1. GaAg2Ba2 in C2/m: r²SCAN mean atomic volume 32.5 A^3/atom
2. ordered Ba0.5Ca0.5Al in C2/m: r²SCAN mean atomic volume 37.3 A^3/atom
3. CoLa4Br5 in C2/m: r²SCAN+rVV10 mean atomic volume 33.3 A^3/atom
4. PdSr6P2N in P21/c: r²SCAN+rVV10 mean atomic volume 28.8 A^3/atom
5. K2PaPuO6 in P4/mmm: r²SCAN mean atomic volume 16.0 A^3/atom
6. NiCa6As2 in P-62m: r²SCAN+rVV10 mean atomic volume 26.2 A^3/atom
7. Cs6Cl5 in C2/m: r²SCAN+rVV10 mean atomic volume 46.0 A^3/atom
8. Ni4Cr in Immm: r²SCAN mean atomic volume 11.0 A^3/atom